Simulation summary

Ca4IrO6 [R-3c], Bi substituting for Ir, 1 in 4 | DFT (PBEsol) | net μ_spin per cell: 2 Bohr magnetons | highest spin moment of any atom: 0.448 Bohr magnetons